Simulation summary

According to r²SCAN+rVV10, Hf(NMe2)4 adsorbed on AlN(10-10), with one OH on each top Al and one H on each top N (coverage 1.08 per nm², intact) (remark: the surface is metastable, as it has a lower form; at best metastable, as a reacted form is lower in r2SCAN+rVV10) has a shortest Hf(adsorbate)-O(surface) bond length of 2.40 angstrom, an O-H(surf)···N hydrogen bond length (shortest, H···N) of 1.73 angstrom, a maximum adsorption-induced Hf–N bond length change of 0.076 angstrom and a maximum adsorption-induced C–N bond length change of 0.012 angstrom.